Simulation summary

LDA predicts that a neutral Au vacancy in Au4In5Sn3 in Fmm2 (24-atom cell, from the pure elements) (remark: doubtful: it includes the strain energy of another functional's geometry) has a defect formation energy of 1.2 eV.